Simulation summary

1. monoclinic TlGeTe3 (P21/m), at 1 gigapascals: DFT (LDA) (remark: doubtful: the cells may differ in a second way, such as a distortion that only some of them made, so their differences needn't come from the stated change) density of electronic states g(E) within roughly 0.2 eV on either side of the Fermi level 0.437 states/eV per atom
2. rhombohedral Sc4IrAu2Zn (R-3m): DFT-r2SCAN density of electronic states g(E) within roughly 0.2 eV on either side of the Fermi level 0.628 states/eV per atom
3. rhombohedral Ga4NAs2Bi (R3m): AM05 density of electronic states g(E) within roughly 0.2 eV on either side of the Fermi level 0.155 states/eV per atom
4. orthorhombic TiNbNiSi3 (Amm2): DFT-r2SCAN density of electronic states g(E) within roughly 0.2 eV on either side of the Fermi level 0.576 states/eV per atom
5. monoclinic AlPS2 (P2/c): DFT-PBEsol density of electronic states g(E) within roughly 0.2 eV on either side of the Fermi level 0.210 states/eV per atom
6. Ti3Te4 (C2/m): DFT-PBEsol density of electronic states g(E) within roughly 0.2 eV on either side of the Fermi level 0.823 states/eV per atom
7. Sc5SeTe4 (R-3m): DFT-r2SCAN density of electronic states g(E) within roughly 0.2 eV on either side of the Fermi level 0.724 states/eV per atom, Hill shear modulus 34.05 GPa, E_VRH 87.84 GPa, elastic constant C11 111.7 GPa, elastic constant C12 40.16 GPa, elastic constant C13 55.96 GPa
8. rhombohedral V2Fe2Co3 (R3m): DFT-PBEsol density of electronic states g(E) within roughly 0.2 eV on either side of the Fermi level 1.262 states/eV per atom, DOS spin polarization near E_F -25.44 %, largest on-site spin moment 2.385 Bohr magnetons
9. tetragonal Ti3Co5Al2 (P4/mmm), (001) biaxial strain, ε = +1.2%: LDA+SOC density of electronic states g(E) within roughly 0.2 eV on either side of the Fermi level 0.994 states/eV per atom, largest on-site spin moment 0.003 Bohr magnetons
10. TiCo7 (P-6m2), +1.5% biaxial strain in the (0001) plane, other dimensions held: v2-sregTM (remark: doubtful) density of electronic states g(E) within roughly 0.2 eV on either side of the Fermi level 1.040 states/eV per atom, DOS spin polarization near E_F -64.04 %, largest on-site spin moment 1.664 Bohr magnetons
11. ScPd5Al4 (P4/mmm): HSE03 density of electronic states g(E) within roughly 0.2 eV on either side of the Fermi level 0.356 states/eV per atom
12. Mg4MnPd5 (P4/mmm): DFT-r2SCAN (remark: not the ground state; doubtful) density of electronic states g(E) within roughly 0.2 eV on either side of the Fermi level 0.304 states/eV per atom
13. orthorhombic ordered PbGe0.4Sn0.6 (Imm2), (010) biaxial strain, ε = +2%: DFT-PBEsol density of electronic states g(E) within roughly 0.2 eV on either side of the Fermi level 0.240 states/eV per atom, energy relative to the unstrained structure 4.877 meV/atom, average in-plane stress (σ_xx + σ_yy)/2 (tensile > 0) 1.004 GPa
14. Fe4ZnGa3 (R-3m), -2.4% uniaxial strain along [1-100], other dimensions held: DFT-PBEsol density of electronic states g(E) within roughly 0.2 eV on either side of the Fermi level 1.160 states/eV per atom, DOS spin polarization near E_F -74.20 %, largest on-site spin moment 1.256 Bohr magnetons, uniaxial stress σ (positive in tension) -8.999 GPa
15. Ti2Al3 (I4/mmm): LAK density of electronic states g(E) within roughly 0.2 eV on either side of the Fermi level 0.619 states/eV per atom
16. orthorhombic ScRh4In3 (Pmmm), +1.5% strain applied along the [010] axis: MS-B86bl density of electronic states g(E) within roughly 0.2 eV on either side of the Fermi level 0.311 states/eV per atom